Simulation summary

* Cr3NbN4 in P4/mmm, No. 123: PBEsol net magnetic moment 0.9 μB per atom
* Rb2MnTe2 in Ibam, No. 72: r²SCAN+rVV10 net magnetic moment 1.0 μB per atom